First-principles data

At the PBEsol at r²SCAN's lattice level, interstitial fluorine paired with phosphorus replacing germanium (F$_{i}$–P$_{Ge}$) in zinc-blende Si$_{0.5}$Ge$_{0.5}$ (F$\bar{4}$3m, #216) (an ordered alloy, charge 0, C3v symmetry, local vibrational mode: the 2nd highest of 5, 2-fold degenerate) shows a vibrational wavenumber in the harmonic approximation using a cell with 64 sites and a single k point of 427 cm^-1.